{"formula": "Na3Cl2Br", "sg": "I4/mmm", "xc": "DFT (LDA)", "remark": "doubtful: it includes the strain energy of another functional's geometry", "formation energy [eV/atom]": -2.0}
{"formula": "Ge5SiP6", "sg": "Cm", "case": "two-dimensional crystal, 1 layer", "xc": "PBE+D3", "electron affinity [eV]": 4.2}
{"formula": "Al6AsP2Sb3", "sg": "Cm", "xc": "PET-MAD-S 1.6+D3(BJ) (machine-learned potential)", "formation energy [eV/atom]": -0.4}
{"formula": "TiTaO4", "sg": "Pmn21", "xc": "SevenNet-l3i5 (machine-learned potential)", "bulk modulus [GPa]": 163}